MoW5Nb (Fmm2) (+2% biaxial strain in the (010) plane) was studied in SG4, where its mean density of states in a window of roughly ±0.2 eV centred on EF equals 0.453 states/eV per atom. V5Ta4 (P-3m1) was studied in HSE12s (remark: doubtful: it relaxed to a cell whose proportions differ from the given one's by over 8%), where its mean density of states in a window of roughly ±0.2 eV centred on EF equals 1.032 states/eV per atom. AgNi3 (Pm-3m) was studied in SCAN (remark: doubtful), where its mean density of states in a window of roughly ±0.2 eV centred on EF equals 1.020 states/eV per atom and its average vF equals 3.165 10⁵ m/s. Within r2SCAN, Ge3Si2C (Cm) is found to have a mean density of states in a window of roughly ±0.2 eV centred on EF of 0.060 states/eV per atom. Al3CoNi2 (Cmmm) was studied in BEEF-vdW, where its mean density of states in a window of roughly ±0.2 eV centred on EF equals 0.572 states/eV per atom. WLuF6 (Fm-3m) (on the lattice of ScWF6) was studied in mBEEF, where its mean density of states in a window of roughly ±0.2 eV centred on EF equals 1.633 states/eV per atom. Within v2-sregTM, SnZrSe2Te2 (P-3m1) (-3% biaxial strain in the (0001) plane) is found to have a mean density of states in a window of roughly ±0.2 eV centred on EF of 0.328 states/eV per atom. Within SCAN, A15 AuV3 (+0.5% uniaxial strain along [001]) is found to have a mean density of states in a window of roughly ±0.2 eV centred on EF of 1.535 states/eV per atom. Within TM, PtCo4Fe (F-43m) (on the lattice of NbCo4Pt) is found to have a mean density of states in a window of roughly ±0.2 eV centred on EF of 1.045 states/eV per atom, an electron spin polarization in an energy window around EF of -73.79 % and a highest spin moment of any atom of 2.935 μB. V2SiAs2S2 (P-6m2) was studied in PBEsol, where its mean density of states in a window of roughly ±0.2 eV centred on EF equals 0.602 states/eV per atom. Fe5Eu (P6/mmm) was studied in PBEsol+SOC, where its mean density of states in a window of roughly ±0.2 eV centred on EF equals 2.233 states/eV per atom, its highest spin moment of any atom equals 6.153 μB and its max. abs. orbital moment on a single atom equals 0.899 μB. TiFe4Si3 (P4/mmm) (-2% biaxial strain in the (001) plane) was studied in LDA, where its mean density of states in a window of roughly ±0.2 eV centred on EF equals 0.257 states/eV per atom.